DFT results

Crystal	Symmetry	Case	Method	Total magnetic moment per atom [μB/atom]
VPtSe2Te2	Cm, No. 8	↑↑↓ spin order	r²SCAN+D3(BJ)	0.06